Simulation summary

According to HISS, an O vacancy near the interface of amorphous Al2O3 on bixbyite In2O3(001) (4.7 Å into the bixbyite In2O3 from interface 1) (remark: one site in one model; shallow levels aren't counted) has a stable charge with the Fermi level at the VBM of bixbyite In2O3 of 2 e and a stable charge with the Fermi level at the CBM of bixbyite In2O3 of 0.00 e.